First-principles data

Crystal	Symmetry	Case	Theory	Remark	Result
MgRh3Zn2O8	R-3m, no. 166	neutral O-site vacancy (next to 1 Mg, 2 Rh and 1 Zn), pure-element reservoirs, 28-atom supercell	DFT (r2SCAN)	-	formation energy 3.90 eV
GeSiCSn	Pmm2, no. 25	(100) face, slab thickness = 12.6 Å	DFT (r2SCAN)	-	surface energy 0.71 J/m²
CrAu8	I4/mmm, no. 139	(110) face, slab thickness = 12.2 Å	hybrid DFT (HSE06)	-	net magnetic moment 0.50 μB per atom
GdPdTl	P-62m, no. 189	(10-10) face, slab thickness = 13.3 Å	DFT (PBEsol)	-	mean distance to the nearest neighbour 2.847 Å; distance between the film's outermost nuclei 11.51 Å; shortest distance between two atoms 2.801 Å
Mn2IrCo2NiGa2	P-4m2, no. 115	Co-site Fe (site 1 of 2), sublattice concentration 1/8	DFT (r2SCAN)	-	substitution energy 0.88 eV
CaMnAsH	P4/nmm	-	SevenNet-l3i5 (machine-learned potential)	-	lowest optical phonon at the zone centre (negative if imaginary) 58.84 cm⁻¹
BaPb2F5I	P4/nmm, no. 129	(100) face, slab thickness = 12.0 Å	hybrid DFT (HSE06)	-	calculated smallest direct gap 4.176 eV
Sc3PdAg2	P4/mmm	(101) surface, 9.5 Å film	DFT (r2SCAN)	-	density of states within about 0.2 eV of the Fermi level 0.833 states/eV per atom
Ti2NbIn	P4/mmm, no. 123	-	MS1	-	density of states within about 0.2 eV of the Fermi level 0.978 states/eV per atom; mean Fermi velocity 3.361 10⁵ m/s
GaB4As3PSb	P1, no. 1	-	DFT (r2SCAN)	-	formation energy -0.07 eV per atom
Ga6Al2As7Sb	Pmm2	neutral Al vacancy, 32-atom cell, from the pure elements	DFT (PBEsol)	doubtful	formation energy 3.54 eV
Ba2AgZn3	Fmmm	neutral Ba vacancy (next to 2 Ag and 10 Zn), 24-atom cell	DFT (PBEsol)	-	density of states within about 0.4 eV of the Fermi level 0.701 states/eV per atom
Ru4GeSi3	P4/mmm	(110) surface, 8.3 Å film	DFT (PBEsol)	-	density of states within about 0.2 eV of the Fermi level 0.438 states/eV per atom
Nb3Mo5CN7	Pm	-	HISS	-	density of states within about 0.4 eV of the Fermi level 0.209 states/eV per atom
Ta2Ir2Au	P4/mbm, no. 127	neutral Ir on the Ta site, 30-site supercell	HISS	-	density of states within about 0.4 eV of the Fermi level 0.375 states/eV per atom
Be2ZnHgS4	Pm, no. 6	-	DFT (PBEsol)	-	longitudinal speed of sound in a polycrystal 5.221 km/s; transverse speed of sound in a polycrystal 2.838 km/s; elastic Debye temperature 361.7 K
Pt2Si3	P6_3/mmc, no. 194	Si-site Rh (6-fold site), 16.7% Rh doping	DFT (r2SCAN)	-	density of states within about 0.4 eV of the Fermi level 0.370 states/eV per atom
Rb2TlInI4	P2/m, no. 10	I-site Se (next to 2 In, 3 Rb and 1 Tl), sublattice concentration 1/16	DFT (r2SCAN)	-	substitution energy 1.57 eV
HfNb2TiO8	Cmm2	(100) surface, 10.1 Å film	r2SCAN+D3(BJ)	-	work function 4.24 eV
SrPd2InSi	P4/nmm, no. 129	-	hybrid DFT (HSE06)	-	density of states within about 0.2 eV of the Fermi level 0.464 states/eV per atom
Al5P2As2Sb	R3m, no. 160	(11-20) face, slab thickness = 4.0 Å	DFT (PBEsol)	-	ionization potential 5.68 eV
Ta2Mo	P4/mmm, no. 123	-	r2SCAN+D3(BJ)-ATM	-	density of states within about 0.4 eV of the Fermi level 0.905 states/eV per atom
Pd8SnPb3	Pm, no. 6	-	DFT (PBEsol)	-	mean distance from Sn to its 10 nearest neighbours 2.795 Å; mean distance from Pb to its 10 nearest neighbours 2.851 Å
L12 Pt3Ag	Pm-3m	-	AM05+SOC	-	density of states within about 0.4 eV of the Fermi level 0.944 states/eV per atom
Sc2Pd	Fd-3m, no. 227	Sc-site Zr (14-fold site), sublattice concentration 1/16	DFT (r2SCAN)	-	lattice constant a 12.45 Å; mean distance from the doped site to its 2 nearest neighbours 2.812 Å; change in volume per atom 0.073 %
W2Si	Fddd, no. 70	-	DFT (PBEsol)	-	formation energy -0.21 eV per atom
Nb2PtSi2	C2/m, no. 12	Pt-site Au, sublattice concentration 1/6	hybrid DFT (HSE06)	-	density of states within about 0.4 eV of the Fermi level 0.313 states/eV per atom
Cu4Cd2SiGeSe4Te4	P1, no. 1	-	vdW-DF3-opt2	doubtful: it includes the strain energy of another functional's geometry	energy of mixing from Cu2CdSiSe2Te2 and Cu2CdGeSe2Te2 in the C2 structure 0.895 meV/atom
Pb5Se3Te2	Immm, no. 71	neutral Pb-site vacancy (site 3 of 3), pure-element reservoirs, 30-atom supercell	hybrid DFT (HSE06)	doubtful: it includes the strain energy of another functional's geometry	formation energy 2.38 eV
Zr2Ti2C3	C2/m, no. 12	(001) face, slab thickness = 10.5 Å	DFT (r2SCAN)	-	surface energy 2.15 J/m²
Mg3BeC4N8	I222	-	DFT (PBEsol)	-	energy of mixing from BeCN2 and MgCN2 in the I-4m2 structure -3.387 meV/atom
CaPdGa11	P-1, no. 2	-	DFT (r2SCAN)	-	density of states within about 0.4 eV of the Fermi level 0.334 states/eV per atom